First-principles data

LC-ωPBE-D3(BJ)/SMD//B3LYP-D4 with no outer waters gives the aqueous equilibrium [Pb(H2O)6]²⁺ + C3H3N2⁻ ⇌ [Pb(C3H4N2)(OH)(H2O)2]⁺ + 3 H2O (ligand, in any protonation state: pyrazole) (remark: the same calculation in ωB97M-V/SMD missed its lab check; the method's mean absolute error on like measurements is 8.8 log units) a log10 of the binding constant at 25 °C of 18.3.